Calculated properties

PBEsol run on orthorhombic OsB2 (space group Pmmn), -1.2% biaxial strain in the (010) plane finished: longest distance from Os to its first shell of neighbours = 2.258 Å, strain normal to the (010) plane = 0.804 %